Task: estimate the MACE-MPA-0 (machine-learned potential) result for the neutral Ni vacancy (VNi) in Ni3 Ta1 [P6_3/mmc, No. 194] (24-atom simulation cell, Ni-rich chemical potentials).
Answer: formation energy 1.92 eV

Task: estimate the PET-OMat-S (machine-learned potential) result for the neutral Ni vacancy (VNi) (site 4 of 4) in Fe2 Ni9 Zn1 [P4/mmm, No. 123] (pure-element reservoirs, 48-atom supercell).
Answer: formation energy 1.55 eV

Task: estimate the HSE result for the neutral Ta vacancy (VTa) in C5 Nb1 Ta2 Ti2 [R-3m, No. 166] (pure-element reservoirs, 40-atom supercell) (remark: doubtful: it includes the strain energy of another functional's geometry).
Answer: formation energy 6.25 eV

Task: estimate the GGA-PBEsol result for a neutral Ga vacancy (13-fold site) in BaRhPt2Ga4 [R-3m] (32-atom cell, from the pure elements).
Answer: formation energy 1.51 eV

Q: What does GGA-PBEsol give for a neutral Sn-on-Se antisite (next to 3 In and 1 Mg) in MgSnIn4Se8 [R3m] (28-atom cell, from the pure elements)?
A: The formation energy is 2.22 eV.

Task: estimate the GGA-PBEsol result for the neutral Se vacancy (VSe) (site 1 of 4) in a sheet of Hf3 Se8 Ta1 (pure-element reservoirs, 36-atom supercell).
Answer: formation energy 2.81 eV

Task: estimate the rev-vdW-DF2 result for a neutral Sb vacancy (next to 5 S and 1 Se) in Sb4S3Se3 [P21/m] (40-atom cell, from the pure elements).
Answer: formation energy 2.93 eV

Task: estimate the HSE result for the neutral N vacancy (VN) (site 5 of 5) in ordered Ga0.2Al0.8N [Cm, No. 8] (pure-element reservoirs, 50-atom supercell) (remark: doubtful: it includes the strain energy of another functional's geometry).
Answer: formation energy 6.32 eV

Q: What does HSE give for a neutral Al-on-Ag antisite (5-fold site) in BaAg2Al2 [P4/nmm] (30-atom cell, from the pure elements) (remark: doubtful: it includes the strain energy of another functional's geometry)?
A: The formation energy is -0.50 eV.

Task: estimate the GGA-PBEsol result for a neutral H interstitial in TiTaMo2 [P4mm] (32-atom cell, from the pure elements).
Answer: formation energy -0.59 eV

Task: estimate the HSE result for the neutral Pt vacancy (VPt) in Au9 Pd1 Pt2 [P4/mmm, No. 123] (pure-element reservoirs, 24-atom supercell) (remark: doubtful: it includes the strain energy of another functional's geometry).
Answer: formation energy 0.39 eV

Task: estimate the HSE result for a neutral Pt antisite on the Fe site (PtFe) (next to 5 Ni and 7 Pt) in Fe3 Ni4 Pd1 Pt4 [Pm, No. 6] (pure-element reservoirs, 24-atom supercell) (remark: doubtful: it includes the strain energy of another functional's geometry).
Answer: formation energy 1.19 eV

Task: estimate the rVV10 result for a neutral Sn antisite on the Ge site (SnGe) in Ge1 Sn1 Te3 [P-31m, No. 162] (pure-element reservoirs, 30-atom supercell).
Answer: formation energy 0.02 eV

Q: What does GGA-PBEsol give for the neutral O vacancy (VO) (next to 1 Zn) in Ca1 Na2 O4 Zn2 [C2/m, No. 12] (pure-element reservoirs, 27-atom supercell)?
A: The formation energy is 4.27 eV.

Q: What does r2SCAN+D3(BJ) give for a neutral Br antisite on the Li site (BrLi) in Br6 Li2 Pd1 [P-31m, No. 162] (pure-element reservoirs, 27-atom supercell) (remark: doubtful)?
A: The formation energy is 5.64 eV.

Task: estimate the GGA-PBEsol result for the neutral Ga vacancy (VGa) in Ga1 Sb1 [R-3m, No. 166] (28-atom simulation cell, Ga-rich chemical potentials).
Answer: formation energy 1.64 eV

Q: What does vdW-DF-C09 give for a neutral native Hf interstitial (Hf_i) in Hf2 Se3 [P-31c, No. 163] (40-atom simulation cell, Hf-rich chemical potentials) (remark: doubtful: it includes the strain energy of another functional's geometry)?
A: The formation energy is 0.92 eV.

Task: estimate the r²SCAN result for a neutral S vacancy in Tl6SBr4 [P4/mnc] (44-atom cell, from the pure elements).
Answer: formation energy 2.73 eV

Q: What does GGA-PBEsol give for a neutral Ge antisite on the Sn site (GeSn) in C2 Ge2 Si3 Sn1 [Fmm2, No. 42] (pure-element reservoirs, 32-atom supercell)?
A: The formation energy is 0.06 eV.

Q: What does GGA-PBEsol give for a neutral Pd interstitial in HfPd5Zn [P4/mmm] (28-atom cell, from the pure elements)?
A: The formation energy is -0.10 eV.

Task: estimate the r2SCAN+D3(BJ) result for a neutral Au antisite on the Si site (Au_Si) in Au1 Si1 V6 [Pm-3, No. 200] (pure-element reservoirs, 32-atom supercell) (remark: doubtful: it includes the strain energy of another functional's geometry).
Answer: formation energy 1.16 eV

Task: estimate the r2SCAN-L result for a neutral Ir-on-Si antisite in SrIr2Si2 [I4/mmm] (45-atom cell, from the pure elements) (remark: doubtful: it includes the strain energy of another functional's geometry).
Answer: formation energy 2.09 eV

Q: What does BEEF-vdW give for a neutral Al-on-Cu antisite in Sr2Cu3Al6 [P31m] (33-atom cell, from the pure elements) (remark: doubtful: it includes the strain energy of another functional's geometry)?
A: The formation energy is 0.19 eV.

Task: estimate the vdW-DF2 result for the neutral Zr vacancy (VZr) in Ba2 O6 Pd1 Zr1 [Fm-3m, No. 225] (pure-element reservoirs, 40-atom supercell) (remark: doubtful: it includes the strain energy of another functional's geometry).
Answer: formation energy 13.48 eV